Simulation summary

Within HSE06@PBE, a two-dimensional crystal of Sb$_2$SeTe$_2$ (bilayer, twist angle 180°, Se above subsurface Te) (remark: doubtful) is found to have an ionization potential of 4.5 eV.

A sheet of PtNiSe2 was studied in PBE+D3(BJ) (remark: doubtful), where its work function φ equals 5.0 eV.

Within PBEsol, Li$_2$Ag$_3$Au$_3$ (space group P-3m1) (2/2 SL) is found to have an electronic DOS in a window of about ±0.4 eV centered on the Fermi energy of 0.246 states/eV per atom.

Sn$_2$Si$_2$CGe$_3$ (space group Pmm2) was studied in SCAN, where its ΔE$_f$ equals 0.3 eV per atom.